Within rev-vdW-DF2//r2SCAN+rVV10, the reaction Hf* + F* + HBr(g) → HfBr* + HF(g) at a top Hf atom (originally bonded to already come out onto the surface, 6.3 Å from its site, and has 6 F) on fluorinated monoclinic HfO2(-111), with 18.3 F per nm² (in a rebuilt form of the surface, 1.31 nm² cell) (remark: not checked against measurements; the surface has many rebuilt forms, and lower ones may exist; the surface is metastable, as it has a lower form) is found to have a reaction energy of the ligand's uptake of 0.00 eV.

The reaction Al(HCOO)* + F* + HCOOH(g) → Al(HCOO)2* + HF(g) at a top Al atom (originally bonded to 3 F and 3 O) on surface-fluorinated α-Al$_2$O$_3$(0001), 10.2 F nm⁻² (1.37 nm² cell of a rebuilt version of the surface) was studied in ωB97M-V//r2SCAN+rVV10 (remark: not checked against measurements; the starting site has a lower form; the surface has many rebuilt forms, and lower ones may exist), where its reaction energy of the ligand's uptake equals -0.66 eV.